Simulation summary

Task: estimate the DFT-r2SCAN result for Cs2MgSn in Cmcm.
Answer: volume 48 Å³ per atom

Task: estimate the r2SCAN+U+rVV10 result for K2Mn3I8 in R-3m.
Answer: density 4.13 g/cm³ and energy above competing phases 38 meV/atom

Task: estimate the r2SCAN+U result for CoFe4GaO8 in R3m.
Answer: volume 11 Å³ per atom

As measured, ZnF2 (P42/mnm) has a cohesive energy of 244.8 kcal/mol. As measured, ZnF2 (tetragonal, P42/mnm) has a density of 4.9 g/cm³.
Task: estimate the DFT-r2SCAN result for pyrite-type ZnF2.
Answer: density 5.44 g/cm³, energy above competing phases 33 meV/atom and cohesive energy 3.63 eV/atom

Q: What does DFT-PBE give for NaBiMn2O6 in Ima2?
A: The formation energy is -1.5 eV per atom.

Task: estimate the r2SCAN+rVV10 result for BaCaP6 in Cm.
Answer: density 3.38 g/cm³, energy above competing phases 56 meV/atom and cohesive energy 3.97 eV/atom

Task: estimate the r2SCAN+rVV10 result for MgMnO3 in R-3.
Answer: volume 10 Å³ per atom

Task: estimate the HSEsol result for LiAlTe2 in P-4m2.
Answer: volume 29 Å³ per atom

Q: What does DFT-HSE06 give for Cs2AgI in Fm-3m?
A: The calculated band gap is 2.4 eV.

Task: estimate the DFT-PBE result for tavorite Fe(SO4)F in C2/c.
Answer: density 3.22 g/cm³ and cohesive energy 4.53 eV/atom

Q: What does PBE+U give for Ba2FeRuO6 in C2/m?
A: The net magnetic moment is 0.0 μB per atom.

Task: estimate the r2SCAN+rVV10 result for K2NiF4 in I4/mmm.
Answer: density 3.45 g/cm³, energy above competing phases -5 meV/atom and cohesive energy 4.24 eV/atom

Task: estimate the DFT-PBE result for paraelectric α-K2ZnBr4.
Answer: formation energy -1.4 eV per atom

In experiments on Li3AlF6 (B), the formation enthalpy is -808.7 kcal/mol (298 K).
Q: What does PBE0 give for Li3AlF6 in R3?
A: The formation energy is -3.4 eV per atom.

Task: estimate the DFT-r2SCAN result for PbHgF6 in P312.
Answer: formation energy -1.9 eV per atom

Task: estimate the r2SCAN+U+rVV10 result for Fe3S2Br5 in Imm2.
Answer: density 3.46 g/cm³ and energy above competing phases 236 meV/atom